Task: estimate the LAK on r2SCAN geometries result for an O atom (bonded to 2 In and 1 Ga; to 2 In and 2 Ga without the defect; 2.08 Å from the defect) at an O vacancy (charge +2; the missing O was bonded to 2 In and 1 Ga; nearest metals Ga at 2.1 Å, In at 2.5 Å, In at 2.5 Å, Ga at 2.6 Å and Ga at 3.3 Å) in am-InGaZnO4 (remark: such values missed their lab check; a learned potential made the glass).
Answer: ¹⁷O quadrupole coupling C_Q (eQV_zz/h) 5.33 MHz